First-principles data

formula & case & method & remark & binding energy E$_{b}$ of the ruthenium 3d5/2 level with respect to the Fermi energy after calibration to one experimental line [eV] & XPS chemical shift of Ru 3d5/2 from the substrate component [eV] \\
\hline
Ru(0001), with a full layer of H in fcc hollows & surface Ru atom (bonded to 2 H and 9 Ru, and to C of the adsorbate; 0.2 Å above the adsorbate-free surface's top heavy atom) beside reacted hexafluorobutadiene (turned into C4HF6 (with H from the slab, on Ru)), coverage 0.99 per nm² & PBEsol ΔSCF on r2SCAN+rVV10 geometries & its lab check passed, but had no case like this; other products may be lower & 279.85 & -0.14 \\